Simulation summary

compound & space group & system & method & remark & result \\
\hline
amorphous In-Ga-O with In:Ga = 1:5 & - & O atom (bonded to 1 In and 2 Ga; 3.95 Å from the defect) at interstitial H (charge +1; as a hydroxyl; nearest metals Ga at 2.3 Å, Ga at 2.5 Å, Ga at 2.6 Å, Ga at 3.0 Å and Ga at 3.2 Å) & r2SCAN & not checked against measurements; a learned potential made the glass; without the cell's charged background, about 0.2 eV higher per unit of positive charge; with the core hole its sign may differ & O 1s BE shift (initial state only) vs. mean O BE of the defect-free film -0.62 eV; initial-state O 1s core-level shift (CLS) from the same atom's binding energy in the pristine structure 0.14 eV \\
zinc-blende ZnSe & F-43m & vacancy of Zn, net spin 1 μB at charge -1 and 0 μB at charge -2 & HISS & from an extrapolated curve; such values missed their lab check & lattice relaxation energy in charge state -1, starting from the relaxed structure of charge state -2 0.36 eV; Huang-Rhys parameter for charge state -1, from the relaxed geometry of charge state -2 26 \\